First-principles data

| formula | space group | method | result |
|---|---|---|---|
| C₉H₉CuNO₂S | P1̄, No. 2 | r²SCAN+rVV10 | energy above the convex hull 309 meV atom⁻¹; cohesive energy 4.79 eV/atom; mass density 1.94 g/cm³ |
| Mg8Ni4B | Fd-3m | r²SCAN | perceptual lightness L* 86; a* value -2; CIELAB b* (+ yellow, − blue) 2; C* 3 |
| Rb₃NI | P1̄, No. 2 | r²SCAN+rVV10 | μ_N 0.20 μ_B |
| Fe15ZnAl4 | P4/mmm | r²SCAN | magnetic moment 1.8 Bohr magnetons per atom |
| Mg3Cu2Ga | Fd-3m | r²SCAN | real relative permittivity (n² − k²) at 633 nm -27; optical dielectric constant (imaginary part, 633 nm) 28 |
| SrGa | P1̄, No. 2 | r²SCAN | volume 29 Å3/atom |
| C₃H₅KN₂O₅ | Pnnm, No. 58 | r²SCAN+rVV10 shifted to the HSE06 gap | static refractive index n(0) 1.60; high-frequency dielectric constant ε∞ 2.55; refractive index at a wavelength of 589 nm 1.62; Δn(λ → ∞) 0.312; Δn(589 nm) 0.333; Abbe coefficient 46 |
| TmPtSb | F4̄3m, No. 216 | r²SCAN | volume 23 Å3/atom |
| YbCu | Pnma, No. 62 | r²SCAN | average Bader charge of Yb 1.20 e; average Bader charge of Cu -1.20 e |
| BaFe₂(PO₄)₂ | P3₁21, No. 152 | r²SCAN+U shifted to the HSE06 gap | ordinary refractive index at 589 nm 1.65; nc(589 nm) 1.67 |
| CuTi4S8 | R-3m | r²SCAN | mean atoms-in-molecules (AIM) basin volume for Cu 11.6 Å³; mean atoms-in-molecules (AIM) basin volume for Ti 8.8 Å³; mean atoms-in-molecules (AIM) basin volume for S 24.5 Å³ |
| Gd(OH)S | P21/m | r²SCAN | n(H 1s) per atom summed over filled states 0.3; centroid of the occupied H 1s PDOS (E_VBM = 0) -6.78 eV; n(S 3p) per atom summed over filled states 4.8; centroid of the occupied S 3p PDOS (E_VBM = 0) -1.29 eV |
| Sr₈BiSb₅ | I4̄, No. 82 | r²SCAN+rVV10 | volume 35 Å3/atom |
| Na₂Te₂O₅ (sodium ditellurite) | C2/c, No. 15 | r²SCAN + SOC | energy separation of the spin-split valence bands 0.00 meV; linear spin-splitting coefficient for holes 0.00 eV Å; magnitude of the conduction-band spin splitting 0.00 meV; linear spin-splitting coefficient of the conduction band 0.00 eV Å |
| YV6Ge6 | P6/mmm | r²SCAN | volume 15 Å3/atom |
| Mo2MnB2 | Immm | r²SCAN | 400–700 nm absorption cross section per volume of a sphere in water in the small-particle limit 12 μm²/μm³; 700–1350 nm absorption cross section per volume of a sphere in water in the small-particle limit 4.1 μm²/μm³ |
| LaY₂AlO | P4/mmm, No. 123 | r²SCAN | perceptual lightness L* 81; a* value 2; CIELAB b* (+ yellow, − blue) 3; C* 3 |
| Sr2Pd6Ge3 | P-62m | r²SCAN | n(Pd 4d) per atom summed over filled states 9.4; EF-referenced center of mass of the occupied Pd 4d partial DOS -2.95 eV; n(Ge 4s) per atom summed over filled states 1.5; EF-referenced center of mass of the occupied Ge 4s partial DOS -8.80 eV; n(Ge 4p) per atom summed over filled states 3.0; EF-referenced center of mass of the occupied Ge 4p partial DOS -3.05 eV |
| ScSb₂ | Pnma, No. 62 | r²SCAN | elastic stiffness C11 125 GPa; elastic stiffness C12 55.9 GPa; elastic stiffness C13 41.8 GPa; elastic stiffness C22 121 GPa; elastic stiffness C23 38.3 GPa; elastic stiffness C33 107 GPa |
| Sm₂SCl₄ | C2/c, No. 15 | r²SCAN | energy separation between the two highest valence bands 0.00 eV |
| Mn₃NpO₆F₂ | C2/m, No. 12 | r²SCAN+U shifted to the HSE06 gap | index of refraction at 589 nm almost perpendicular to the ab-plane 2.23; index of refraction at 589 nm along a principal axis tilted 7° from a 2.59; refractive index at 589 nm for light polarized along b 2.76 |
| RbEuPS₄ | P2₁/m, No. 11 | r²SCAN+rVV10 | splitting between the top valence band and the next same-spin band 0.00 eV; splitting between the highest spin-up and highest spin-down valence states 2.45 eV |
| Nb3S | I-42m | r²SCAN | dNN(Nb–S) 2.50 Å |
| Mn2FeSi | F-43m | r²SCAN | bare intraband plasma frequency ħω_p 1.69 eV; lowest plasmon excitation energy 20.49 eV; solar absorptivity of the opaque material 46 %; fraction of daylight transmitted by a 10-nm-thick film 16 %; ⟨ε2^inter⟩ (800–2500 nm) 26 |
| La₄IrPt₃ | Pmm2, No. 25 | r²SCAN | shear modulus 23.1 GPa; Young modulus 64.0 GPa; Poisson ratio 0.38; mass density 11.1 g/cm³; bulk modulus under hydrostatic loading 91.2 GPa; AU 0.88 |
| Rb2Li2GeS4 | C2/c | r²SCAN + SOC | energy separation of the spin-split valence bands 0.00 meV; linear spin-splitting coefficient for holes 0.00 eV Å; magnitude of the conduction-band spin splitting 0.00 meV; linear spin-splitting coefficient of the conduction band 0.00 eV Å |
| AgGe₂BO₆ | C2/c, No. 15 | r²SCAN | K/G 2.02; longitudinal sound velocity 5.12 km/s; transverse elastic wave velocity vt 2.80 km/s; Debye velocity 3.12 km/s; Debye temperature 399 K; κ_min 1.1 W/m-K |
| ScPt₂In₂ | Pmmn, No. 59 | r²SCAN | formation energy -0.9 eV/atom |
| CrGeS3 | P21/m | HSE | calculated Eg (direct) 1.32 eV |
| RaV(PO₄)₂ | C2/m, No. 12 | r²SCAN+U | magnetic moment 0.0 Bohr magnetons per atom |
| PuMoF₆ | C2/m, No. 12 | r²SCAN+U | magnetic moment 1.0 Bohr magnetons per atom |
| C12H15NO6 | P21 | r²SCAN+rVV10 shifted to the HSE06 gap | refractive index at 589 nm for light polarized along b 1.58; refractive index (589 nm, 8° from c) 1.61; refractive index (589 nm, nearly ⊥ bc plane) 1.83 |